r2SCAN+rVV10 gives molybdenum substituting for boron in hexagonal BN (remark: this charge state isn't settled) a shortest Mo–N separation, defect charge 0 of 1.97 Å and an off-center displacement of Mo (charge state 0) of 1.25 Å.
HSE06 predicts that an interstitial molybdenum atom in Al7InN8 (Cm, monoclinic) (an ordered alloy) has a shortest Mo–N separation, defect charge +4 of 1.77 Å, a shortest Mo–N separation, defect charge +3 of 2.08 Å, a shortest Mo–N separation, defect charge +2 of 2.10 Å, a shortest Mo–N separation, defect charge +1 of 2.23 Å and a shortest Mo–N separation, defect charge 0 of 2.24 Å.